DFT results

[one-shot HSE06 on r2SCAN+rVV10 orbitals and geometries] a free-standing (101) film of 5 cation layers cut from tetragonal (P42/nmc) HfO2, indexed on a 3.6 × 3.6 × 5.2 Å cell, with 1 × (O replaced by 2 F) on each face per 45 Å² cell (remark: not checked against measurements; it may have no barrier to the lower form; only metastable; the k-mesh can miss a band edge): EA (bulk band edge, mean of both faces) = 2.80 eV
[HSE06 on r2SCAN+rVV10 geometries] isolated slab with 2 metal-atom layers built from bulk P42/nmc Hf0.5Zr0.5O2 in the (110) orientation, indices based on a 3.6 × 3.6 × 5.2 Å unit cell, Hf and Zr ordered on alternate planes, no adsorbates, symmetry fixed (remark: not checked against measurements; keeps its phase only while its symmetry is held; the k-mesh can miss a band edge): EA (bulk band edge, mean of both faces) = 3.57 eV